| crystal | symmetry | functional | volume per atom [Å³ per atom] |
|---|---|---|---|
| Ta2Nb8O7 | P4/mmm | DFT-r2SCAN | 13.3 |
| Pa₃Tc₂RhSn₃ | C2/m | DFT-r2SCAN | 22.5 |
| MgHfTaN₃ | P6₃mc | DFT-r2SCAN | 10.8 |
| OsGeSi | Cmce | DFT-r2SCAN | 15.0 |
| Sr₂FeTiO₆ | Fm-3m | DFT-r2SCAN | 11.6 |
| Zn5Ga4Al | P4/mmm | DFT-r2SCAN | 15.8 |
| Pb2LaMo3O12 | P-1 | r2SCAN+U | 14.7 |
| Ga4SiO8 | C2/m | DFT-r2SCAN | 10.4 |
| BeZrO3 | R-3c | DFT-r2SCAN | 10.6 |
| LiCuO₂ | P2₁/c | DFT-HSE06 | 9.1 |
| Ni4SiB | Pm | DFT-r2SCAN | 9.7 |
| ScBr₃ | P6₃/mcm | r2SCAN+rVV10 | 31.2 |
| RhSiTe | P21/c | HSEsol | 18.4 |
| Sb₄Te₅ | P-3m1 | vdW-DF-cx | 31.1 |
| GeSiB₂As₄O₁₃ | P1 | DFT-HSE06 | 18.5 |
| Cs₂TlGaTe₄ | C2/c | DFT-r2SCAN | 43.1 |